Simulation summary

Formula, Symmetry, Method, Remark, Energy of mixing from KAgC2 and RbAgC2 in the P4/mmm structure [meV/atom]
Ag3K2RbC6, C2/m, N12-SX, doubtful: it includes the strain energy of another functional's geometry, 3.348